Ta5Rh [P4/mmm], (110) surface, 9.2 Å film | r2SCAN meta-GGA | ⟨d_NN⟩ 2.722 Å | slab thickness between the outermost nuclei 6.844 Å | shortest interatomic distance 2.584 Å
Co4PtNi8 [C2/m], (001)-oriented surface, slab thickness = 10.2 Å | r2SCAN meta-GGA | ⟨d_NN⟩ 2.406 Å | slab thickness between the outermost nuclei 9.260 Å | shortest interatomic distance 2.339 Å
FeCo2Al3 [P4/mmm], (110)-oriented surface, slab thickness = 8.0 Å | DFT (PBEsol) | ⟨d_NN⟩ 2.411 Å | slab thickness between the outermost nuclei 6.393 Å | shortest interatomic distance 2.389 Å
LaTeSe2O [P4/nmm], (100)-oriented surface, slab thickness = 8.2 Å | r2SCAN meta-GGA | ⟨d_NN⟩ 2.504 Å | slab thickness between the outermost nuclei 6.910 Å | shortest interatomic distance 2.281 Å
PdHg [P213], (001) surface, 10.4 Å film | r2SCAN meta-GGA | ⟨d_NN⟩ 2.723 Å | slab thickness between the outermost nuclei 8.918 Å | shortest interatomic distance 2.642 Å
Cr2Rh3Pt4 [C2/m], (001)-oriented surface, slab thickness = 15.3 Å | r2SCAN meta-GGA (remark: not the ground state; doubtful) | ⟨d_NN⟩ 2.660 Å | slab thickness between the outermost nuclei 14.38 Å | shortest interatomic distance 2.604 Å
Zr2N2O [C2/m], (010)-oriented surface, slab thickness = 8.5 Å | HSE06 hybrid DFT | ⟨d_NN⟩ 2.057 Å | slab thickness between the outermost nuclei 6.776 Å | shortest interatomic distance 2.009 Å
CaMgAu2 [P4/mmm], (110)-oriented surface, slab thickness = 9.7 Å | r2SCAN meta-GGA | ⟨d_NN⟩ 2.869 Å | slab thickness between the outermost nuclei 7.768 Å | shortest interatomic distance 2.766 Å
SrMg2PtIn [I4mm], (100)-oriented surface, slab thickness = 8.7 Å | r2SCAN meta-GGA | ⟨d_NN⟩ 2.759 Å | slab thickness between the outermost nuclei 7.008 Å | shortest interatomic distance 2.595 Å
ZrPd2Zn2, (100)-oriented film, thickness: approx. 11 Å, indexing: ordered cell, substitution: Ni for outermost Pd | DFT (PBEsol) | ⟨d_NN⟩ 2.545 Å | vertical height h between the lowest and highest atoms 9.376 Å | nearest-neighbour separation between a substitutional atom and the host film 2.423 Å
BaAuSn, (100)-oriented film, thickness: approx. 10 Å, indexing: ordered cell, substitution: Sb for outermost Sn | DFT (PBEsol) | ⟨d_NN⟩ 3.010 Å | vertical height h between the lowest and highest atoms 7.627 Å | nearest-neighbour separation between a substitutional atom and the host film 2.834 Å
NiSe [R-3m], freestanding sheet, 1-layer slab | r²SCAN+D3(BJ) | ⟨d_NN⟩ 2.304 Å | vertical height h between the lowest and highest atoms 3.193 Å | lattice parameter a 3.697 Å
BaHfAs2 [P6_3/mmc], (11-20)-oriented surface, slab thickness = 6.0 Å | r2SCAN meta-GGA | ⟨d_NN⟩ 2.783 Å | slab thickness between the outermost nuclei 4.904 Å | shortest interatomic distance 2.586 Å
Zr2V3Ru [P6_3/mmc], (10-10)-oriented surface, slab thickness = 4.5 Å | r2SCAN meta-GGA | ⟨d_NN⟩ 2.547 Å | slab thickness between the outermost nuclei 2.906 Å | shortest interatomic distance 2.377 Å
Ni2AuIn2 [P4/mbm], (100)-oriented surface, slab thickness = 6.9 Å | r2SCAN meta-GGA | ⟨d_NN⟩ 2.559 Å | slab thickness between the outermost nuclei 5.508 Å | shortest interatomic distance 2.412 Å
GaAl2BN4 [I-4], (100) surface, 6.3 Å film | r2SCAN meta-GGA | ⟨d_NN⟩ 1.683 Å | slab thickness between the outermost nuclei 5.852 Å | shortest interatomic distance 1.493 Å